Computed values

Si(100)-(2×1), with one NH2 and one H on each dimer, and every NH2 on the same side of the row, gain peak (mostly the N-C stretch of CH2 bonded to C and N) in the infrared difference spectrum (after less before, reacting groups only, field normal to the surface, 20 cm-1 line width) of the step N-H* + Hf(NEtMe)4 → N-Hf(NEtMe)3* + HNEtMe, 1.2 nm² cell by r2SCAN+rVV10 (remark: not checked against measurements; the product may have lower forms) → IR intensity gained per cell (single-line equivalent at equal height) 9.6 km/mol